First-principles data

MnRuSn4 (I4/mcm, no. 140)
functional: r2SCAN
maximum local spin magnetic moment μ_spin within a sphere: 4.03 μ_B
average spin splitting in the highest 1 eV of occupied states: 0.079 eV
average spin splitting within 1 eV above the conduction band minimum: 0.063 eV
highest degree of spin polarisation of an electric current: 0.0 %
altermagnetic stabilisation energy, min E_other − min E_AM: 30 meV per magnetic atom

V4WIr5 (P4/mmm)
functional: r2SCAN
E_form: -0.50 eV/atom

Au3Mg2Pd3 (Pmmm, no. 47)
functional: r2SCAN
bulk modulus B_0: 140 GPa

CrNb5Ta2 (Pbam, no. 55)
functional: r2SCAN
mean Bader atomic volume of tantalum: 19.1 Å³
mean Bader atomic volume of niobium: 17.4 Å³
mean Bader atomic volume of chromium: 15.6 Å³

Au6InSn (P4/mmm)
functional: r2SCAN
indium electric field gradient (V_zz): -0.59 ×10²¹ V/m²
quadrupole asymmetry parameter for indium: 0.00
abs(C_Q) for In: 11.1 MHz
maximum indium nuclear quadrupole resonance (NQR) frequency: 1.85 MHz
tin electric field gradient (V_zz): 1.90 ×10²¹ V/m²
quadrupole asymmetry parameter for tin: 0.00

Co4Ga3Hf2 (C2/m, no. 12)
functional: r2SCAN
electronic density of states at the Fermi level N(E_F): 0.32 per eV per atom

Mg4Ni3Rh (R-3m, no. 166)
functional: r2SCAN
Drude plasma energy ħΩ_p: 4.85 eV
root-mean-square Fermi velocity: 8.54 ×10⁵ m/s
ρλ: 18.5 ×10⁻¹⁶ Ω m²
ω_p,min: 4.83 eV
largest principal value of ω_p: 4.88 eV
resistivity × MFP along the best axis: 18.5 ×10⁻¹⁶ Ω m²

Ir2MgSn2 (P-3m1, no. 164)
functional: r2SCAN
E_form: -0.35 eV/atom

Pu2SbTe (P4/mmm, no. 123)
functional: r2SCAN+rVV10
σ_abs/V for a small spherical nanoparticle in water at λ = 400–700 nm: 14 μm²/μm³
σ_abs/V for a small spherical nanoparticle in water at λ = 700–1350 nm: 7.2 μm²/μm³

CRhV2 (P6_3/mmc, no. 194)
functional: r2SCAN
carbon electric field gradient (V_zz): 0.05 ×10²¹ V/m²
quadrupole asymmetry parameter for carbon: 0.00

Ba5Si6 (Cmmm)
functional: r2SCAN
remark: metallic, and in good metals electrons carry most of the heat
Pugh's ductility index (B/G): 1.70
v_l: 4.05 km/s
v_t: 2.33 km/s
average sound velocity: 2.58 km/s
Debye temperature θ_D: 248 K
minimal lattice thermal conductivity (k_min): 0.51 W m⁻¹ K⁻¹

Ge5Ni6 (C2/m, no. 12)
functional: r2SCAN
Drude plasma energy ħΩ_p: 3.18 eV
root-mean-square Fermi velocity: 4.16 ×10⁵ m/s
ρλ: 21.4 ×10⁻¹⁶ Ω m²
ω_p,min: 2.68 eV
largest principal value of ω_p: 3.52 eV
resistivity × MFP along the best axis: 18.6 ×10⁻¹⁶ Ω m²

Ca5Sb3 (P6_3/mcm, no. 193)
functional: r2SCAN+rVV10
antimony electric field gradient (V_zz): 4.55 ×10²¹ V/m²
quadrupole asymmetry parameter for antimony: 0.99
abs(C_Q) for Sb: 59.8 MHz
maximum antimony nuclear quadrupole resonance (NQR) frequency: 15.8 MHz

MnS4TiV (Cm, no. 8)
functional: HSE06
calculated minimum direct band gap: 0.79 eV

Al3BaPd (Cmcm, no. 63)
functional: r2SCAN
elastic modulus c11: 102 GPa
elastic modulus c12: 55.3 GPa
elastic modulus c13: 49.9 GPa
elastic modulus c22: 98.9 GPa
elastic modulus c23: 41.4 GPa
elastic modulus c33: 96.5 GPa

Rb2ThPuS4 (P2/m)
functional: r2SCAN+rVV10
absolute value of the spin moment μ_S at the Pu site (SOC included): 4.88 μ_B

FePdSe4 (C2/m, no. 12)
functional: r2SCAN+rVV10
volume magnetization μ_0M: 0.23 T
P(E_F): 16 %

InSiY (Cmcm, no. 63)
functional: r2SCAN
L*: 80
colour parameter a*: 0.00
yellowness (b*): 4
C*_ab: 4

EuAl2CmO6 (Imm2, no. 44)
functional: HSE06
calculated bandgap energy: 1.95 eV

Ge2O8PaY (I-4m2, no. 119)
functional: HSE06
calculated bandgap energy: 5.01 eV

Co2MgY2 (Cmmm, no. 65)
functional: r2SCAN
4d-projected local density of states at the Fermi level per eV per yttrium atom: 0.79
3d-projected local density of states at the Fermi level per eV per cobalt atom: 0.35

AgAu2BaGa2 (P-3m1, no. 164)
functional: r2SCAN
ρλ figure of merit along the worst transport axis: 191 ×10⁻¹⁶ Ω m²

CrGe2Zr (Pbam, no. 55)
functional: r2SCAN
elastic modulus c44: 93.3 GPa
elastic modulus c55: 93.4 GPa
elastic modulus c66: 85.0 GPa

I6RbTl2Tm (R3, no. 146)
functional: r2SCAN+rVV10
remark: 4f levels left out
energy above the ground-state hull: 41 meV/atom
crystallographic density D_x: 5.16 g/cc